| crystal | space group | system | method | result | expt. |
|---|---|---|---|---|---|
| CsHgLiS2 | P3m1 | - | r2SCAN+rVV10 | mean atomic volume 25.9 Å3/atom | - |
| Be4Na2O5 | Cm | - | DFT (r2SCAN) | mean atomic volume 9.8 Å3/atom | - |
| Ga3Sb2As | Cmc21 | - | r2SCAN+rVV10 | mean atomic volume 26.4 Å3/atom | - |
| I2NbSe2 | C2/m | start: r²SCAN | GW (G₀W₀@r2SCAN) | calculated E_gap 2.00 eV | - |
| NaAlV2O7 | P21/c | - | DFT (r2SCAN) | magnetic moment per atom 0.00 μB/atom | - |
| Ho2O2Te | I4/mmm | - | DFT (r2SCAN) | mean atomic volume 18.7 Å3/atom | - |
| CdI4K2 | P2_1 | - | DFT (r2SCAN) | ΔEf -1.29 eV/atom | - |
| O12Pb4Ti3Zr | I4mm | temperature: 300, bands: hse06, carriers: holes, doping: 19 | phonons at Γ and the response to a field (r2SCAN) | static permittivity entered in the AMSET transport calculation 73.1; effective PO phonon energy ħω_PO 57 meV | - |
| B2CCo2Th | I4/mmm | - | DFT (r2SCAN) | intrinsic resistivity at 300 K 24.3 μΩ cm | - |
| Ti2Au2Cd9 | I4/mmm | - | r2SCAN+rVV10 | ΔEf -0.13 eV/atom | - |
| Ag11K3Pd4 | P6/mmm | - | DFT (r2SCAN) | magnetic moment per atom 0.00 μB/atom | - |
| BaFORb | P4/mmm | - | r2SCAN+rVV10 | mass per unit volume 5.06 g/cc; energy above the convex hull of competing phases 77 meV atom⁻¹; cohesive energy 4.49 eV/atom | - |
| Cl6Hg4Zr | P-31m | - | r2SCAN+rVV10 | planar-surface αs 56 %; plasmonic quality factor −ε1/ε2 at 633 nm 0.00; R at 633 nm 39 %; visible light transmission (VLT) at 10 nm film thickness 73 %; reflectivity difference ΔR between polarisations at λ = 633 nm 26 points; intermediate principal plasma energy normalized to the largest 1 | - |
| scheelite-type BaO4W | I4_1/a | - | DFT (r2SCAN) | mass per unit volume 6.33 g/cc; energy above the convex hull of competing phases -91 meV atom⁻¹; cohesive energy 6.44 eV/atom | density = 6.4 g/cm³ (tetragonal) |
| ClOSb | P2_1/c | - | r2SCAN+rVV10 | ΔEf -1.31 eV/atom | ClOSb (monoclinic, P21/c): formation enthalpy = -374 kJ/mol |
| NaBaBiCl6 | P312 | - | r2SCAN+rVV10 | magnetic moment per atom 0.00 μB/atom | - |